Computed values

* InTaO₄ (100) surface (Cmmm, orthorhombic), 13.5 Å slab: HSE06 hybrid DFT computed band gap 2.35 eV
* SrScPt₂Zn (100) surface (I4̄m2, tetragonal), 8.3 Å slab: DFT (PBEsol) surface energy 1.14 J/m²
* In₃Ga₄P₅As₂ (R3m, rhombohedral), Si at the Ga position (site 3 of 4), 1/12 substitution: DFT (PBEsol) (remark: doubtful: it relaxed to a cell whose proportions differ from the given one's by over 8%) net spin moment of the cell 0.110 μB, largest spin moment on one atom 0.009 μB
* Sr₂NiF₆ (P3̄m1, trigonal): SCAN+rVV10 formation energy -3.63 eV per atom
* La2Se3 (P21/m), neutral La interstitial, 30-atom cell: HSE06 hybrid DFT computed widest gap near the Fermi level 1.168 eV, computed gap between filled and empty levels 0.000 eV; vs experiment: undoped La2Se3 (I-43d): band gap 2.3 eV
* InGaAl5P7 (R3m), neutral P-on-Al antisite (site 3 of 5), 42-atom cell: DFT (PBEsol) mean outward shift of the defect site's first shell of neighbours 0.011 Å, largest shift of a host atom 0.049 Å
* TiNbCo₂Al₁₀ (I4/mmm, tetragonal): r2SCAN meta-GGA density of states within about 0.4 eV of the Fermi level 0.420 states/eV per atom, energy of mixing from NbCoAl5 and TiCoAl5 in the P4/mmm structure -1.846 meV/atom
* KLi₂AsBr₆ (112̄0) surface (R3̄, rhombohedral), 13.4 Å slab: HSE03 computed smallest direct gap 3.418 eV
* HfTaV2S8 (P2/m), sheet, 1 layer: HSE06+D3(BJ) computed band gap 0.00 eV
* TiIrCoAl (F4̄3m, cubic), Ru at the Ir position, 1/8 substitution: DFT (PBEsol) substitution energy 0.36 eV
* Mg₅PdIn (P4/mmm, tetragonal), Hg at the In position, 1/4 substitution: HSE06 hybrid DFT substitution energy -0.16 eV
* Fe3Co2Ni3 (P4mm), (110) surface, 8.6 Å film: DFT (PBEsol) mean distance to the nearest neighbour 2.406 Å, distance between the film's outermost nuclei 6.993 Å, shortest distance between two atoms 2.354 Å
* HfMoZr₄N₆ (Pm, monoclinic): r2SCAN meta-GGA (remark: doubtful: the cell and its end members may not have kept one structure) energy of mixing from HfZr2N3 and MoZr2N3 in the P21/m structure 2.961 meV/atom
* Au4Cu3 (I4/mmm), (100) surface, 4.4 Å film: r2SCAN meta-GGA surface energy 1.33 J/m²
* MnTiVSe₄ (P1, triclinic), Ru at the Ti position, 1/4 substitution: HISS computed widest gap near the Fermi level 1.577 eV, computed gap between filled and empty levels 1.577 eV, net spin moment of the cell 0.000 μB, largest spin moment on one atom 4.604 μB
* Zr5GaSn2 (I4/mcm), (100) surface, 11.1 Å film: HSE06 hybrid DFT (remark: doubtful: it includes the strain energy of another functional's geometry) surface energy 1.73 J/m²
* Ba₂CaAl₂P₄ (P1̄, triclinic): WC computed widest gap near the Fermi level 0.344 eV, computed gap between filled and empty levels 0.344 eV
* TaCo (Cmcm), (010) surface, 12.4 Å film: HISS work function 3.81 eV
* Pd₂Ge (I4/mmm, tetragonal): DFT (PBEsol) density of states within about 0.2 eV of the Fermi level 0.309 states/eV per atom, mean Fermi velocity 8.847 10⁵ m/s
* CdBe₂SeS₂ (Cc, monoclinic): r2SCAN meta-GGA formation energy -0.95 eV per atom
* YHfIr₂ (P4/mmm, tetragonal), Ti at the Hf position, 1/8 substitution: DFT (PBEsol) density of states within about 0.4 eV of the Fermi level 0.658 states/eV per atom
* SrMgNiGa (R3m), Zr substituting for Sr, 1 in 8: PET-MAD-S 1.6 (machine-learned potential) substitution energy 0.66 eV
* Au₂AgZn, slab cut parallel to the (110) plane, approximately 10 Å thick: HSE03 (remark: doubtful) work function 4.48 eV
* GeSiC (I4₁md, tetragonal): rev-vdW-DF2 density of states within about 0.4 eV of the Fermi level 0.136 states/eV per atom
* Na₃TaS₄ (100) surface (I4̄2m, tetragonal), 9.2 Å slab: HISS (remark: doubtful: it includes the strain energy of another functional's geometry) surface energy 0.41 J/m²
* Cd₃Hg₂S₃Se₂ (100) surface (C2, monoclinic), 9.4 Å slab: HSEsol ionization energy 6.48 eV
* BaPb3 (R-3m), (0001) surface, 5.7 Å film: optB88-vdW work function 2.81 eV
* Hf₃Ta₂Ge₃ (P6₃/mcm, hexagonal), As at the Ge position, 1/12 substitution: DFT (PBEsol) density of states within about 0.4 eV of the Fermi level 0.576 states/eV per atom
* Cs₂ThI₆ (P3̄m1, trigonal), Cl at the I position, 1/18 substitution: HSE06 hybrid DFT substitution energy -0.97 eV
* Y₃PSe₂, slab cut parallel to the (101̄0) plane, ≈14-Å-thick layer, film plane {211} in the underlying cubic frame, outermost Y exchanged for La: HSE06 hybrid DFT work function 2.71 eV
* Cu2GaAlS4 (Fmm2): HSE06 hybrid DFT computed band gap 2.23 eV
* Sr₃IrN₃ (0001) surface (P6₃/m, hexagonal), 5.2 Å slab: r2SCAN meta-GGA density of states within about 0.2 eV of the Fermi level 1.076 states/eV per atom